gas-phase dissociative ionization e⁻ + B(SMe)3 → B(SMe)2⁺ + SMe + 2 e⁻ by r2SCAN-D4//ωB97X-D3(BJ) (remark: not checked against measurements) => E_th (thermochemical, 0 K) 10.48 eV
AlSb, tellurium substituting for antimony, in the growth that favours it most, with chemical potentials relative to the elements of -0.88 eV for Te and -0.48 eV for Sb by r2SCAN+rVV10 with HSE06 band edges (remark: not checked against measurements) => defect formation energy ΔH_D,q (q = +1, E_F = E_V) -0.49 eV, defect formation energy ΔH_D,q (q = -1, E_F = E_V) 2.93 eV, energy of defect formation with the Fermi level at the gap centre 0.38 eV
zinc-blende Ge0.5Si0.5 (space group F-43m, no. 216), tungsten substituting for germanium, ordered model, neutral, 2 unpaired electrons, 1e20 defects/cm³ by HSE06 (partly with r2SCAN force constants) + T-matrix and Boltzmann transport (remark: the same calculation in r2SCAN missed its lab check; leaves out scattering by the defect's spin or reorientation; from a small supercell, whose images affect the defect strongly; the real, disordered material conducts heat much less well) => average phonon-defect scattering rate at 0.5 THz due to the mass difference only 0.023 ns⁻¹, average phonon-defect scattering rate at 1 THz due to the mass difference only 0.49 ns⁻¹, average phonon-defect scattering rate at 1.5 THz due to the mass difference only 4.3 ns⁻¹, average phonon-defect scattering rate at 2 THz due to the mass difference only 50 ns⁻¹, average phonon-defect scattering rate at 3 THz due to the mass difference only 57 ns⁻¹, average phonon-defect scattering rate at 4 THz due to the mass difference only 36 ns⁻¹
Cu_ad on free-standing ML 2H-WSe2 by HSE06 (remark: such sites, shapes and spins missed their lab check) => μ_spin, net, at charge +1 0.0 Bohr magnetons, Cu–Se bond length to the nearest neighbor (q = +1) 2.36 Å, Δz of Cu above the outermost atomic plane (q = +1) 1.26 Å, Bader partial charge on the Cu atom, cell charge +1 0.49 e, μ_spin, net, at charge 0 1 Bohr magnetons, Cu–Se bond length to the nearest neighbor (q = 0) 2.47 Å